DFT results

| Crystal | Symmetry | Case | Method | Remark | Result |
|---|---|---|---|---|---|
| ZrTi3Si8 | C222 | neutral Si-on-Ti antisite (site 2 of 2), 24-atom cell, from the pure elements | LDA | doubtful: it includes the strain energy of another functional's geometry | E_f 4.2 eV |
| InGaO3 | Cm | As substituting for O (next to 2 Ga), 1 in 18 | r²SCAN | - | substitution energy 5.2 eV |
| tetragonal Al3Ru2 | I4/mmm, no. 139 | neutral missing Al atom (next to 9 Al and 5 Ru), 45-atom supercell, Ru-rich conditions | PBE | doubtful: it includes the strain energy of another functional's geometry | E_f 1.4 eV |
| monoclinic Nb2S5 | C2, no. 5 | (100) slab, slab thickness = 19.5 Å | PBE | - | mean nearest-neighbour distance 2.289 Å; z_max − z_min of the slab's atomic positions 18.20 Å; minimum distance between any two atoms 2.167 Å |
| Co2PtCu4 | R3m | Ag substituting for Cu (site 2 of 4), under -3.6% of biaxial strain in the (0001) plane, 25% Ag | vdW-DF2 | - | N(E) within ~0.4 eV of EF 0.712 states/eV per atom; spin polarisation near the Fermi level -56.88 %; total spin moment ms of the cell 3.327 μB; maximum spin magnetic moment on a single atom 1.634 μB |
| trigonal AlInPSb | P3m1, no. 156 | - | PBE | - | theoretical gap between the highest occupied and lowest unoccupied levels 0.000 eV |
| trigonal HgSeTeZn | P3m1, no. 156 | (11-20) slab, slab thickness = 6.5 Å | PBEsol | - | specific surface energy 0.2 J/m2 |
| MgGeO3 | C2/m | (001) surface, 18.7 Å film | HSE06@PBE | - | ionization energy 7.8 eV |